DFT results

Formula  Case  Theory  Remark  Result
Re at an Ta site in a-Ru37Ta37N26  site average  PBEsol on r2SCAN geometries  not checked against measurements; a learned potential made the glass; only 2 sites gave a value; sites were chosen for an easy hop of the host's atom  ΔE‡ for the hop into a neighboring Ta vacancy 1.47 eV
bare bixbyite In2O3(111)  O atom (bonded to Mo, and to In of the surface) of intact adsorbed MoO2Cl2, coverage 0.56 per nm²  r2SCAN ΔSCF on r2SCAN+rVV10 geometries  not checked against measurements; at best metastable, as a reacted form is lower; less sure, as electrons probably drifted into a level that the hole pulls down  O 1s binding energy shift relative to O bonded to Mo in gas-phase MoO2Cl2 -1.95 eV; final-state component ΔE_final of the O 1s shift from O bonded to Mo in MoO2Cl2 gas -1.53 eV
reactant adduct in the vapor-phase ligand-exchange step MoBr4 + BCl3 → MoBr3Cl + BBrCl2  triplet state  PBE0-D3(BJ)//ωB97X-D3(BJ)  not checked against measurements  enthalpy minus the summed enthalpies of the isolated reactants, all at 298 K -11.6 kJ/mol
amorphous GaZnO_x (Ga/Zn = 2/1)  Ga atom (neighbours O at 1.82, 1.87 and 1.88 Å; H at 1.54 Å; nearest metal Ga at 2.72 Å; 1.54 Å from the defect) at an O vacancy with one H 3.5 Å away (charge -1; as H on metal; the missing O was bonded to 2 Ga and 1 Zn; the metals nearest to the vacant site are Ga at 1.3 Å, Ga at 1.8 Å, Zn at 2.1 Å, Ga at 3.2 Å and Ga at 3.5 Å)  HSE06 ΔSCF on r2SCAN geometries  not checked against measurements; a learned potential made the glass; metals trap two of the electrons; without the cell's charged background, about 0.2 eV higher per unit of positive charge  gallium 2p core-level binding energy minus its mean value in the film without defects -0.48 eV